Within HSE06 on r2SCAN+rVV10 geometries, an antiparallel bilayer of Sb2Te3 in AbCaB CbAcB stacking (stacking order: bottom → top, anions: uppercase) (remark: not checked against measurements) is found to have a mean on-site electrostatic potential of the top layer with respect to that of the bottom layer of 43.1 mV.